Al1 Mg1 Y1 Zn2 in I-4m2, No. 119, on the lattice of MgYZn2In; DFT (r2SCAN); N(E) within ~0.2 eV of EF: 0.435 states/eV per atom
Hf1 N3 Y2 in I4/mmm, No. 139; rMS-RPBEl; N(E) within ~0.2 eV of EF: 0.178 states/eV per atom
WRuPtPd in Pmmm; DFT (r2SCAN); N(E) within ~0.2 eV of EF: 0.805 states/eV per atom; Fermi-surface average of vF: 3.390 10⁵ m/s
In3 Pd2 Rh1 in P4/mmm, No. 123; DFT (PBEsol); N(E) within ~0.2 eV of EF: 0.456 states/eV per atom; C11: 153.1 GPa; C12: 157.6 GPa; C13: 139.6 GPa; C33: 166.4 GPa; C44: 71.38 GPa
MoSi2-type AlAu2; r2SCAN+SOC; N(E) within ~0.2 eV of EF: 0.230 states/eV per atom; Fermi-surface average of vF: 11.80 10⁵ m/s
Fe1 H2 Ti2 in I4/mmm, No. 139; DFT (PBEsol); N(E) within ~0.2 eV of EF: 0.275 states/eV per atom; G_VRH: 84.65 GPa; VRH Young's modulus: 219.7 GPa; C11: 358.3 GPa; C12: 70.86 GPa; C13: 116.3 GPa
As4 Ga1 In3 in P2/m, No. 10, at 1.5 GPa; DFT (PBEsol); N(E) within ~0.2 eV of EF: 0.396 states/eV per atom
P1 Pt5 Zn1 in P4/mmm, No. 123; TM; N(E) within ~0.2 eV of EF: 0.420 states/eV per atom